thermal ALD of Mo on Mo(321) from MoF6, then H2O, doses: 10 Pa for 2 s then 100 Pa for 10 s, with 5 s purges | a mean-field microkinetic model on RPBE//rev-vdW-DF2 (worse than guessing on published processes) (remark: this model missed its lab check; every site acts as a step edge in the model; saturation is unsure, as dense layers rebuild the surface; no growth of Mo; that may be false, as this functional puts deposition too far uphill) | net Mo growth per cycle (200 °C): -0.062 atoms/nm²